DFT results

Within rev-vdW-DF2, Ru(10$\bar{1}$1) with adsorbed cyclo-CH(CH$_{2}$CH$_{3}$)CH$_{2}$CH$_{2}$CH$_{2}$CH$_{2}$ is found to have a max. C-C bond length (adsorbate) of 1.55 angstrom and a C–H bond length in the adsorbate of 1.14 angstrom.

cyclo-CH(CH$_{2}$CH$_{3}$)CH$_{2}$CH$_{2}$CH$_{2}$CH$_{2}$/CoSi$_{2}$(110) (Co/Si termination) was studied in rev-vdW-DF2, where its max. C-C bond length (adsorbate) equals 1.55 angstrom.

Within rev-vdW-DF2, Ti(N(CH3)2)2Cp adsorbed on Al-terminated Al3Ti(110) is found to have a max. C-C bond length (adsorbate) of 1.42 angstrom.

cyclo[CH(SiH)CHCHCHCH] adsorbed on Ni-terminated δ-Ni2Si(100) (axes b < a < c) was studied in rev-vdW-DF2, where its max. C-C bond length (adsorbate) equals 1.52 angstrom.

Within rev-vdW-DF2, Ru(EtCp)2 adsorbed on Al-terminated RuAl(100) is found to have a max. C-C bond length (adsorbate) of 1.53 angstrom and a maximum Ru–C bond distance in the adsorbate of 2.20 angstrom.

Within rev-vdW-DF2, Rh(acac)(cod) adsorbed on Rh(111) precovered with 5.7 NH per nm² (1.57 nm² cell, acac: acetylacetonate, cod: 1,5-cyclooctadiene) is found to have a max. C-C bond length (adsorbate) of 1.54 angstrom, a maximum Rh–O bond distance in the adsorbate of 2.05 angstrom, a maximum C–O bond distance in the adsorbate of 1.29 angstrom and a maximum Rh–C bond distance in the adsorbate of 2.13 angstrom.

Cu(CF3C(O)CC(CF3)O) adsorbed on Al-terminated θ-CuAl2(001) was studied in rev-vdW-DF2, where its max. C-C bond length (adsorbate) equals 1.53 angstrom and its maximum C–F bond distance in the adsorbate equals 1.37 angstrom.

Within rev-vdW-DF2, c-CH$_{2}$CH$_{2}$CH$_{2}$CHCH adsorbed on TiSi(210) with Si termination (cell axes b < c < a) is found to have a max. C-C bond length (adsorbate) of 1.54 angstrom.

Within rev-vdW-DF2, Sc(CH3C(O)CHC(CH2)O)(acac)2 adsorbed on Al/Sc-terminated Al3Sc(111) (acac: acetylacetonate) is found to have a max. C-C bond length (adsorbate) of 1.53 angstrom, a maximum Sc–O bond distance in the adsorbate of 2.19 angstrom and a maximum C–O bond distance in the adsorbate of 1.45 angstrom.